Calculated properties

clean Rh(111) surface, surface Rh atom (bonded to 9 Rh, and to Cl of the adsorbate; level with the adsorbate-free surface's top heavy atom; one of 3 alike) beside reacted ClF3 (split into Cl (on Rh) and 3 × F (on Rh)), coverage 1.01 per nm² / PBEsol ΔSCF on r2SCAN+rVV10 geometries (remark: its lab check passed, but had no case like this; other products may be lower) / core-level Rh 3d5/2 binding energy (from the Fermi level, calibrated to one measured line) 306.86 eV / core-level Rh 3d5/2 binding-energy shift (relative to the substrate's own line) -0.36 eV